rev-vdW-DF2 predicts that the band of the B-O stretch of O bonded to B and Si (mixed with the symmetric B-O stretch of OH bonded to B; one mode per cell) at the reacting site before the step B-O-H* + Hf(NMe2)4 → B-O-Hf(NMe2)3* + HNMe2 (earlier: BCl3 binds at O-H and loses Cl as HCl, then H2O replaces the grafted group's Cl with OH, releasing HCl (twice)) on α-cristobalite SiO2(101) with 4.9 single silanols per nm² (1.6 nm² cell) (remark: such values missed their lab check in r2SCAN+rVV10) has a harmonic frequency of 1399 cm-1.